Simulation summary

Pd₆Ba₃Sb₂As (P3̄m1, No. 164) was studied in r2SCAN+rVV10, where its electrons per atom (filled shells, Sb 5p) equals 4.1, its band centre from the Fermi level (filled shells, Sb 5p) equals -2.27 eV, its electrons per atom (filled shells, As 4s) equals 1.5, its band centre from the Fermi level (filled shells, As 4s) equals -12.27 eV, its electrons per atom (filled shells, As 4p) equals 3.7 and its band centre from the Fermi level (filled shells, As 4p) equals -4.22 eV.

Within DFT-r2SCAN, GaCuPt₆ (Fm3̄m, No. 225) is found to have a formation energy of -0.28 eV per atom.

GaTi₂N MAX phase was studied in DFT-r2SCAN, where its bulk modulus equals 171 GPa. Experiment gives it a bulk modulus of 189 GPa (anvil cell compression).

CrBr2·2H2O (C2/m) was studied in r2SCAN+U+rVV10, where its other spins edge below the valence band top equals 2.43 eV and its other spins edge above the conduction band bottom equals 1.62 eV.